Computed values

ZrSnO4 [C2/c, no. 15]
functional: SevenNet-0+D3(BJ) (machine-learned potential)
formation energy: -2.6 eV/atom

TaW3Se7Te [P3m1, no. 156]
functional: DFT (LDA)
remark: doubtful: it includes the strain energy of another functional's geometry
formation energy: -0.6 eV/atom

AlGa3Ge2O10 [Cm, no. 8]
functional: DFT (r2SCAN)
formation energy: -2.2 eV/atom

TaW2MoP4 [P-6m2]
functional: r2SCAN+SOC
remark: doubtful: it includes the strain energy of another functional's geometry
formation energy: -0.6 eV/atom

MgRh2Si [Fm-3m, no. 225]
functional: DFT (PBEsol)
formation energy: -0.8 eV/atom

Y5Ir4In [P4/mmm]
functional: DFT (PBEsol)
formation energy: -0.7 eV/atom

HfZrTi2Fe4Ir4Ga4 [I-42m, no. 121]
functional: PET-OMat-S (machine-learned potential)
formation energy: -0.6 eV/atom

BaAuIn2Si [I4mm, no. 107]
functional: DFT (r2SCAN)
formation energy: -0.5 eV/atom